{"formula": "spinel MgCo₂O₄", "xc": "r2SCAN+U", "energy separation between the two highest valence bands [eV]": 0.00}
{"formula": "Pd5Cu6Au", "sg": "Cmmm", "xc": "DFT (r2SCAN)", "Fermi-level density of states [per eV per atom]": 0.23}
{"formula": "Th₃Co₃Sb₄", "sg": "I4̄3d, no. 220", "xc": "r2SCAN+SOC", "local orbital moment on Th for spin quantisation along the a axis [μ_B]": -0.014, "local orbital moment on Co for spin quantisation along the a axis [μ_B]": 0.090}
{"formula": "ReBrCl₆", "sg": "C2/c, no. 15", "xc": "r2SCAN+rVV10", "me* at 15° from c [m_e]": 5.9, "me* at 15° from the (100) plane normal [m_e]": 9.0, "electron effective mass me* along the b direction [m_e]": 11}
{"formula": "La₂RhGe₃", "sg": "P6/mmm, no. 191", "xc": "DFT (r2SCAN)", "elastic modulus c11 [GPa]": 188, "elastic modulus c12 [GPa]": 70.7, "elastic modulus c13 [GPa]": 43.9, "elastic modulus c33 [GPa]": 127, "elastic modulus c44 [GPa]": 44.8}
{"formula": "TaW5", "sg": "Cmmm", "xc": "DFT (r2SCAN)", "average Bader volume of Ta [Å^3]": 13.9, "average Bader volume of W [Å^3]": 16.6}
{"formula": "Rb₃SrHg₂F₉", "sg": "P3̄m1, no. 164", "xc": "DFT (r2SCAN)", "ab-plane effective electron mass [m_e]": 0.50, "c-axis electron effective mass [m_e]": 0.73}
{"formula": "Y₇Co₆Sn₂₃", "sg": "P3̄m1, no. 164", "xc": "DFT (r2SCAN)", "Y-4d N(EF) per eV per Y atom": 0.26, "Co-3d N(EF) per eV per Co atom": 0.52, "Sn-5s N(EF) per eV per Sn atom": 0.032, "Sn-5p N(EF) per eV per Sn atom": 0.14}
{"formula": "I₂Cl", "sg": "C2, no. 5", "xc": "r2SCAN+rVV10", "5p-projected electron count per I site in the occupied bands": 4.8, "centre of gravity of the occupied I 5p states with respect to the top of the valence band [eV]": -1.79, "3p-projected electron count per Cl site in the occupied bands": 5.3, "centre of gravity of the occupied Cl 3p states with respect to the top of the valence band [eV]": -2.87}
{"formula": "Ta₁₂WO₃₃", "sg": "C2, no. 5", "xc": "r2SCAN shifted to the HSE06 gap", "photon energy at which the direct absorption coefficient reaches 1 μm⁻¹ [eV]": 4.82, "calculated absorption threshold measured from the band-gap energy [eV]": 1.07, "photon energy at which the direct absorption coefficient reaches 10 μm⁻¹ [eV]": 5.28, "α_direct at λ = 589 nm [per μm]": 0.00, "ideal solar cell efficiency for a 0.5 μm thick absorber with direct absorption only [%]": 0.0}
{"formula": "SrBi2FeO6", "sg": "R3", "xc": "r2SCAN+U", "m(Fe) [μ_B]": 3.97}
{"formula": "PaHI₂", "sg": "P6₃/mmc, no. 194", "xc": "r2SCAN+rVV10", "magnitude of the spin contribution to the protactinium magnetic moment in the presence of SOC [μ_B]": 1.10}
{"formula": "C₁₆H₁₇N₅O₂", "sg": "Cc, no. 9", "xc": "r2SCAN+rVV10", "average C Bader charge [e]": 0.35, "average H Bader charge [e]": 0.09, "average O Bader charge [e]": -1.20, "average N Bader charge [e]": -0.94}
{"formula": "Ba2AgSi", "sg": "Amm2", "xc": "DFT (r2SCAN)", "Ba-5d N(EF) per eV per Ba atom": 0.78, "Ag-4d N(EF) per eV per Ag atom": 0.047, "Si-3p N(EF) per eV per Si atom": 0.37}
{"formula": "Co₂ZnB", "sg": "C2/m, no. 12", "xc": "DFT (r2SCAN)", "magnetization M [μB/atom]": 0.00}
{"formula": "Ba₂Cu₃O₄F₂", "sg": "I4/mmm, no. 139", "xc": "DFT (r2SCAN)", "atomic volume [Å3/atom]": 14.7}
{"formula": "CaLaY₂Ru", "sg": "P4/mmm, no. 123", "xc": "DFT (r2SCAN)", "interband ε2 at 3 eV": 13, "interband ε2 at 5 eV": 2.9}
{"formula": "Rb₂AmCl₆", "sg": "I4/m, no. 87", "xc": "r2SCAN+rVV10", "magnitude of the spin contribution to the americium magnetic moment in the presence of SOC [μ_B]": 4.81}
{"formula": "Zr₃NiPt₂ZnIn₂", "sg": "Amm2, no. 38", "xc": "DFT (r2SCAN)", "4d-projected electron count per Zr site in the occupied bands": 3.1, "Zr 4d-band center vs. EF (occupied states) [eV]": -2.54, "3d-projected electron count per Ni site in the occupied bands": 8.9, "Ni 3d-band center vs. EF (occupied states) [eV]": -1.88, "5d-projected electron count per Pt site in the occupied bands": 8.9, "Pt 5d-band center vs. EF (occupied states) [eV]": -4.03}
{"formula": "CsMnCl₃·2H₂O", "sg": "Pcca, no. 54", "xc": "r2SCAN+U", "shear modulus G [GPa]": 8.9, "E-modulus [GPa]": 23.1, "negative ratio of transverse to axial strain": 0.30, "mass per unit volume [g/cc]": 2.89, "bulk modulus −V(∂P/∂V) [GPa]": 18.3, "universal anisotropy": 0.93, "measured": "density = 2.89 g/cm³ (X-ray density)"}
{"formula": "ordered TiNi₂Ga₀.₅Al₀.₅", "sg": "P3̄m1, no. 164", "xc": "DFT (r2SCAN)", "plasma frequency [eV]": 4.04, "vF,rms [×10⁵ m/s]": 3.46, "product of electrical resistivity ρ and carrier mean free path λ [×10⁻¹⁶ Ω m²]": 11.1, "lowest free-carrier plasma energy [eV]": 3.27, "maximum plasma energy ħω_p [eV]": 4.37, "resistivity × MFP along the best axis [×10⁻¹⁶ Ω m²]": 9.70}
{"formula": "Cs₂CaV₂O₇", "sg": "P2₁/c, no. 14", "xc": "DFT (r2SCAN)", "energy separation between the two highest valence bands [eV]": 0.00}
{"formula": "C₅H₁₂Cl₂N₄OZn", "sg": "P1̄, no. 2", "xc": "r2SCAN+rVV10", "density of states effective mass for electrons [m_e]": 6.6, "300 K effective density of conduction-band states NC [per cm³]": 4.2e+20, "energy of the next conduction band above the lowest one [eV]": 0.06, "mh* [m_e]": 9.5, "effective hole mass for density of states calculations [m_e]": 8.2, "effective valence band density of states (300 K) [per cm³]": 5.9e+20}
{"formula": "Sr₂ScSbO₆", "sg": "I4/m, no. 87", "xc": "r2SCAN shifted to the HSE06 gap", "photon energy at which the direct absorption coefficient reaches 1 μm⁻¹ [eV]": 6.54, "calculated absorption threshold measured from the band-gap energy [eV]": 0.89, "photon energy at which the direct absorption coefficient reaches 10 μm⁻¹ [eV]": 6.70, "α_direct at λ = 589 nm [per μm]": 0.00, "ideal solar cell efficiency for a 0.5 μm thick absorber with direct absorption only [%]": 0.0}